First-principles data

Ga3Al2PSb4 (#160), (11-20)-oriented surface, 8.5-Å-thick slab by HISS+SOC (remark: doubtful: this k-mesh is coarse for a metal) => electron affinity 3.86 eV
Bi2Si3O9 (#176) by DFT (LDA) => calculated widest gap near the Fermi level 3.676 eV, calculated gap between filled and empty levels 3.676 eV
Nb2RuAl3 (P63/mmc), (10-10) surface, 4.5 Å film by r²SCAN+SOC => work function 3.82 eV
potassium tantalate (#148), (11-20)-oriented surface, 5.4-Å-thick slab by HISS => calculated band gap 6.51 eV; vs measured: KTaO3 (Pm-3m): band gap = 3.6 eV (n-type)
HfGa2 (#65), (100)-oriented surface, 7.9-Å-thick slab by TM => work function 4.31 eV
LaRhNiSnAs (#129), (101)-oriented surface, 11.9-Å-thick slab by r²SCAN+rVV10 => calculated band gap 0.00 eV
Ag2CrO2 (#164), (10-10)-oriented surface, 5.0-Å-thick slab by MS-B86bl => density of states within about 0.2 eV of the Fermi level 0.304 states/eV per atom, spin polarisation near the Fermi level 70.91 %, largest spin moment on one atom 2.656 μB
RbTlI2 (#160) by r²SCAN+SOC (remark: doubtful: it includes the strain energy of another functional's geometry) => formation energy -1.29 eV/atom
Au3Ag3In2 (#156), (11-20)-oriented surface, 5.9-Å-thick slab by DFT (PBEsol) (remark: doubtful) => density of states within about 0.2 eV of the Fermi level 0.455 states/eV per atom
YZr2N3 (#164) by DFT (PBEsol) => formation energy -1.93 eV/atom
TiTaMnIr (F-43m), (110) surface, 4.3 Å film by DFT (r2SCAN) (remark: doubtful) => work function 4.48 eV
SrZnAsF (P4/nmm), (100) surface, 4.1 Å film by hybrid DFT (HSE06) => calculated smallest direct gap 1.656 eV
HfPt2S3Se3, substitutional N impurity at the S site (site 2 of 3) in a sheet, 1 out of 9 by DFT (r2SCAN) => calculated widest gap near the Fermi level 0.394 eV, calculated gap between filled and empty levels 0.394 eV
Au3Sn2Sb2 (#12), substitutional Ag impurity at the Au site (7-fold site), 1 out of 12 by DFT (PBEsol) => density of states within about 0.4 eV of the Fermi level 0.418 states/eV per atom
Ta2Nb2MoSe10 (#8), substitutional Bi impurity at the Se site (site 8 of 10), 1 out of 30 by HSE06+D3(BJ) (remark: doubtful: the cells may differ in a second way, such as a distortion that only some of them made, so their differences needn't come from the stated change) => substitution energy 1.54 eV
wurtzite zinc oxide, substitutional Sn impurity at the Zn site, 1 out of 18 by hybrid DFT (HSE06) => calculated widest gap near the Fermi level 1.591 eV, calculated gap between filled and empty levels 1.591 eV; vs measured: undoped ZnO (hexagonal, P63mc): band gap = 3.35 eV